gas-phase reaction e + CFBr$_3$ → CFBr$_2$ + Br⁺ + 2e | CCSD(T)//ωB97X-D3(BJ) | thermochemical threshold energy at 0 K 14.17 eV
the aqueous cleavage of the Si-N bond of Si(OH)3-NH2 (a cluster model of silicon nitride) by H2F3⁻, 3 further explicit waters, etchant at 1 mol/L, associative path | ωB97M-V/SMD//B3LYP-D4 (remark: this method missed its lab check) | electronic energy of the reactant complex relative to the separated reactants -84.8 kJ/mol | electronic energy of the first transition state relative to the separated reactants (Si-F forms and H transfer) -63.1 kJ/mol | electronic energy of the intermediate relative to the separated reactants (adduct) -126.9 kJ/mol | electronic energy of the second transition state relative to the separated reactants (Si-N breaks) -104.7 kJ/mol | electronic energy of the product complex relative to the separated reactants -166.0 kJ/mol